Computed values

At the r2SCAN on HSE06 geometries level, the H–C complex (H_i–C_O) in monoclinic HfZrO4 (HZO) (Pc) (polar orthorhombic phase, Hf and Zr in alternate (001) planes, charge 0, spin 1/2, on the O site with 2 Hf and 1 Zr at a mean 2.11 Å, about C1 symmetry, nucleus: H with 1 C at 1.10 Å, 1 Zr at 2.43 Å and 2 Hf at 2.48 to 2.54 Å, part of the defect, 1.1 Å from the atom with the most spin) (remark: this charge is never the stable one) shows a ¹H isotropic hyperfine coupling constant of -20.6 MHz, a T(¹H) (A∥ = A_iso + 2T) of -16.0 MHz and a spin density integrated over the atom's Voronoi cell of 0.055 electrons.
According to LAK on r2SCAN geometries, an In atom (neighbours O at 2.09, 2.11, 2.16 and 2.34 Å; nearest metal Ga at 3.05 Å; 3.05 Å from the defect) with the most spin in its sphere at an O vacancy holding one H (charge 0; as H on metal; the missing O was bonded to 1 In, 1 Ga and 1 Zn; nearest metals Ga at 1.7 Å, Zn at 1.9 Å, Zn at 2.9 Å, In at 3.1 Å and In at 3.6 Å) in low-density a-InGaZnO4 model with ρ = 5.24 g·cm⁻³ (remark: a learned potential made the glass; it may ionize in a larger cell) has a s-projected atomic spin population (PAW sphere) of 0.148 electrons, an α minus β p-electron population in the atom's PAW sphere of 0.067 electrons and an atomic d spin population ρ_d within the PAW radius of -0.003 electrons.
At the r2SCAN-D4//ωB97X-D3(BJ) level, the gas-phase dissociation CH2OMe → OCH3 + CH2 (parent molecule: methoxymethyl radical) (remark: not checked against measurements) shows a ΔE_diss(0 K) of 3.90 eV.
At the DFT-PBEsol level, rutile-type TiO2 with 1 substitutional Al on the Ti sublattice and 1 interstitial Li per 16-formula-unit cell (lowest arrangement found, stress-free, space group Cm, the ideal rutile cell's axes a ≤ b, single domain at 0 K and fixed strain) (remark: the same calculation in r2SCAN+rVV10 missed its lab check; the rutile cell can't hold a distortion that may lower it; undoped rutile TiO2 comes out much too soft) shows an average total (electronic + ionic) dielectric constant of 121, a static dielectric constant along a of 89.5, an ε_b(0) of 95.1 and a static relative permittivity along the c axis of 180.